Compound & Space group & Case & Method & Remark & Result \\
\hline
ZnGa6Al & P4/mmm & at 10 GPa & OFR2 & - & electronic density of states near the Fermi level (within about 0.2 eV) 0.371 states/eV per atom \\
cubic ZrPdCuTl & F-43m, cubic & - & LDA & - & electronic density of states near the Fermi level (within about 0.2 eV) 0.390 states/eV per atom; average band velocity magnitude at EF 4.894 10⁵ m/s \\
AgCuHgGeSe4 & Ama2 & - & HSE06 & doubtful: it includes the strain energy of another functional's geometry & enthalpy of formation -0.22 eV/atom \\
hexagonal CaAuAs & P-62m, hexagonal & - & mBEEF & - & total energy with respect to the P-6m2 structure 85.38 meV per atom \\